Calculated properties

DFT (r2SCAN) gives Ba2HfO4 in Pbam, #55 (remark: has imaginary modes) a largest imaginary phonon frequency of -32 cm⁻¹ and a maximum phonon frequency of 625 cm⁻¹. HSE06 with spin–orbit coupling gives p-type conduction in Ge7Si25 in P1, #1 a thermoelectric power (TEP) at 600 K with doping of 1e+18 per cubic centimetre of 560 μV K⁻¹, a thermoelectric power (TEP) at 600 K with doping of 1e+19 per cubic centimetre of 363 μV K⁻¹, a thermoelectric power (TEP) at 600 K with doping of 1e+20 per cubic centimetre of 183 μV K⁻¹ and a thermoelectric power (TEP) at 600 K with doping of 1e+21 per cubic centimetre of 63 μV K⁻¹. r2SCAN+U gives AsCrO6Ti in P-31c, #163 an rms vibrational amplitude of chromium in the c direction at 298 K of 0.054 Å, a 298 K rms displacement ⟨u_⊥c²⟩^(1/2) of chromium atoms of 0.055 Å, an rms vibrational amplitude of titanium in the c direction at 298 K of 0.077 Å, a 298 K rms displacement ⟨u_⊥c²⟩^(1/2) of titanium atoms of 0.055 Å, an rms vibrational amplitude of arsenic in the c direction at 298 K of 0.058 Å and a 298 K rms displacement ⟨u_⊥c²⟩^(1/2) of arsenic atoms of 0.050 Å. r2SCAN with spin–orbit coupling gives AgAsK2 in Cmcm, #63 a ratio of electrical conductivity to relaxation time at 900 K without doping of 0.0013 ×10¹⁸ per Ω m s. r2SCAN+rVV10 gives tantalum oxytrifluoride (TaOF3) in Cmcm, #63 (calculated at 300 K) an intragranular κ_lat along the a axis (grain size 100 nm) of 1.1 W/(m·K), a phonon thermal conductivity in the b direction inside one 100 nm grain of 6.0 W/(m·K) and an intragrain lattice thermal conductivity along c for a grain size of 100 nm of 8.1 W/(m·K). DFT (r2SCAN) predicts that Mg2O8Sn3 in P63mc, #186 has an E_hull of 67 meV per atom, a cohesive energy per atom of 4.91 eV per atom, a density of 5.61 g/cm^3 and a heat of formation with spin-orbit effects included of -2.143 eV per atom. r2SCAN with spin–orbit coupling predicts that n-type conduction in gallium tantalate (GaTaO4) in C2/m, #12 has a thermoelectric power (TEP) at room temperature with doping of 1e+18 per cubic centimetre of -584 μV K⁻¹, a thermoelectric power (TEP) at room temperature with doping of 1e+19 per cubic centimetre of -387 μV K⁻¹, a thermoelectric power (TEP) at room temperature with doping of 1e+20 per cubic centimetre of -198 μV K⁻¹ and a thermoelectric power (TEP) at room temperature with doping of 1e+21 per cubic centimetre of -58 μV K⁻¹. DFT (r2SCAN) gives AsCuGeS in R3m, #160 a vibrational Helmholtz free energy at 50 K of 35 meV per atom, a vibrational Helmholtz free energy at 100 K of 31 meV per atom, a vibrational Helmholtz free energy at 200 K of 13 meV per atom, a vibrational Helmholtz free energy at 298 K of -15 meV per atom, a vibrational Helmholtz free energy at 600 K of -143 meV per atom and a vibrational Helmholtz free energy at 1000 K of -373 meV per atom. HSE06 with spin–orbit coupling predicts that p-type conduction in AgPRb2S4 in P-1, #2 has a peak τ-scaled power factor σS²/τ at room temperature of 11 ×10¹⁰ W/(m K² s), a peak τ-scaled power factor σS²/τ at 600 K of 15 ×10¹⁰ W/(m K² s) and a peak τ-scaled power factor σS²/τ at 900 K of 16 ×10¹⁰ W/(m K² s). DFT (r2SCAN) predicts that Ge4Ni3 in C2/m, #12 has a (1/ρ)(dρ/dT) at room temperature of 0.36 % per K, a ρ(77 K) of 3.7 uOhm cm, a lowest 8 nm nanowire resistivity among the three axes at room temperature of 26 uOhm cm, a current-weighted carrier mean free path ℓ (300 K) of 6.3 nm, a τ_Drude (300 K) of 10 fs and an electronic contribution to the thermal conductivity at room temperature (Wiedemann–Franz law) of 32 W/(m·K). DFT (r2SCAN) predicts that potassium arsenite (KAsO2) in Pbcm, #57 (remark: without LO-TO splitting) has a highest optical phonon frequency at Γ of 846 cm⁻¹. DFT (r2SCAN) gives NbP in I41md a vibrational Helmholtz free energy at 50 K of 51 meV per atom, a vibrational Helmholtz free energy at 100 K of 50 meV per atom, a vibrational Helmholtz free energy at 200 K of 40 meV per atom, a vibrational Helmholtz free energy at 298 K of 22 meV per atom, a vibrational Helmholtz free energy at 600 K of -73 meV per atom and a vibrational Helmholtz free energy at 1000 K of -256 meV per atom. DFT (r2SCAN) predicts that Ti3O3N2 in Cm has a C46 of 0.1 GPa. HSE06 with spin–orbit coupling predicts that holes in Mg2AsN3 in Cmc21 has a thermoelectric power (TEP) at 600 K with doping of 1e+18 per cubic centimetre of 741 μV K⁻¹, a thermoelectric power (TEP) at 600 K with doping of 1e+19 per cubic centimetre of 543 μV K⁻¹, a thermoelectric power (TEP) at 600 K with doping of 1e+20 per cubic centimetre of 347 μV K⁻¹ and a thermoelectric power (TEP) at 600 K with doping of 1e+21 per cubic centimetre of 171 μV K⁻¹. DFT (r2SCAN) predicts that CsH4O5Sb in P-1, #2 has an ε(0) of 6.3. r2SCAN and r2SCAN+rVV10 gives BS4SbSn in P21, #4 (remark: signs depend on the cell's orientation) an electrooptic constant r41 of 0.26 pm/V and an electrooptic constant r32 of -0.14 pm/V.